Calculated properties

| formula | symmetry | functional | net magnetization [μB per atom] | experiment |
|---|---|---|---|---|
| cristobalite-type boron arsenate | - | DFT (r2SCAN) | 0.0 | - |
| SrPd2P2 | I4/mmm | DFT (PBE) | 0.0 | - |
| hexagonal Si5Zr3 | P-62m | DFT (r2SCAN) | 0.0 | - |
| orthorhombic LuPd2Zr | Pmmn | DFT (r2SCAN) | 0.0 | - |
| rhombohedral magnesium selenite | R-3 | rev-vdW-DF2 | 0.0 | - |
| monazite-type strontium chromate | - | r2SCAN+rVV10 | 0.0 | - |
| monoclinic Co3Gd | C2/m | DFT (r2SCAN) | 0.8 | Co3Gd (phase not stated): saturation moment per atom = 0.55 μB (4.2 K, crystalline compound) |
| tetragonal LaMg2Si2 | P4/mmm | DFT (r2SCAN) | 0.0 | - |